DFT results

gas-phase reaction Hf(MeCp)2(CH3)2 + HOSiH2OSiH2OH → Hf(OSiH2OSiH2OH)(MeCp)(CH3)2 + MeCpH, second reactant: a molecular model of a pair of neighbouring silanols; surface modeled: silica; MeCpH: 1-methylcyclopentadiene | ωB97X-D3(BJ) (remark: the new group bends back onto the metal, which a surface may not allow) | d(Hf–O) of the new bond in the first product 2.00 Å | MBO(Hf–O) for the new bond in the first product 0.87 | d(H–O) of the new bond in the first product 0.97 Å | MBO(H–O) for the new bond in the first product 0.89 | first product's Hirshfeld charge on hafnium 0.64 e
(Ca, V)-codoped w-AlN with Ca on 8.33% and V on 4.17% of cation sites, zero stress, single Al42Ca4V2N48 SQS, homogeneous polarization switching via the nonpolar h-BN-like phase | r2SCAN+rVV10 | volume per cation site at the transition state 20.56 Å3 | c/a ratio at the saddle point 1.286 | calculated band gap (at the transition state) 0.78 eV